First-principles data

Calculations on Zn3(PO4)2 in P2_1/c, #14 with r2SCAN yield a bulk modulus of 88 GPa.
Calculations on Pr2NiO4 in P4_2/ncm, #138 with r2SCAN+U yield a bulk modulus of 142 GPa.
Calculations on CaPd3In2 in P6_3/mmc, #194 with r2SCAN yield a bulk modulus of 91 GPa.
With r2SCAN, we obtain for NiRu4Ga5 in P4/mmm a bulk modulus of 215 GPa.
With r2SCAN, we obtain for YRh4In3 in P4/mmm, #123 a bulk modulus of 154 GPa.
Calculations on Ba2AlGeP in P21/m with r2SCAN+rVV10 yield a bulk modulus of 32 GPa.
Calculations on Rb2CoO3 in Cmce, #64 with r2SCAN+U yield a bulk modulus of 37 GPa.
With r2SCAN, we obtain for Y3BiO6 in R-3, #148 a bulk modulus of 141 GPa.
Calculations on La4Cu3Zn in Pmm2, #25 with r2SCAN yield a bulk modulus of 51 GPa.
Calculations on BiScS3 in P2_1/m, #11 with r2SCAN+rVV10 yield a bulk modulus of 30 GPa.
Calculations on AgAuTe in C2/m with r2SCAN+rVV10 yield a bulk modulus of 40 GPa.
With r2SCAN+rVV10, we obtain for MnTiTe4 in P-3m1, #164 a bulk modulus of 31 GPa.
Calculations on Ta3Mn2Ru in P4/mmm, #123 with r2SCAN yield a bulk modulus of 263 GPa.
With r2SCAN+rVV10, we obtain for C10H15Cl in P-1 a bulk modulus of 11 GPa.
Calculations on Sc3Rh4Cu in R-3m with r2SCAN yield a bulk modulus of 158 GPa.
With r2SCAN, we obtain for Ca3Ni4Zn2 in C2/m, #12 a bulk modulus of 71 GPa.
Calculations on MgHfPd6 in P4/mmm, #123 with r2SCAN yield a bulk modulus of 162 GPa.
With r2SCAN, we obtain for Fe2NiAl3 in Pmmm, #47 a bulk modulus of 133 GPa.
With r2SCAN, we obtain for LaRu2Si in Cmcm a bulk modulus of 142 GPa.
With r2SCAN, we obtain for Sr2Ag6Zn in P-3m1, #164 a bulk modulus of 59 GPa.
With r2SCAN, we obtain for Zr5Zn4Ga in P4/mmm, #123 a bulk modulus of 114 GPa.
Calculations on Nb4SiTe4 in Pbam with r2SCAN+rVV10 yield a bulk modulus of 30 GPa.
With r2SCAN, we obtain for SrTiGe2O7 in C2 a bulk modulus of 121 GPa.
Calculations on Sr2Zn7Al in P-4m2, #115 with r2SCAN yield a bulk modulus of 57 GPa.